Computed values

[DD-RSH-CAM] rhombohedral Bi2Se3 (space group R-3m), interstitial Ag: distance between Ag and its nearest neighbor Se in the +1 charge state = 2.81 angstrom
[DD-RSH-CAM] GeAsSe (space group Pnna, no. 52), Ag interstitial defect (remark: this charge state isn't settled): distance between Ag and its nearest neighbor Se in the +1 charge state = 2.57 angstrom, distance between Ag and its nearest neighbor Se in the -1 charge state = 2.57 angstrom, distance between Ag and its nearest neighbor Se in the -2 charge state = 2.56 angstrom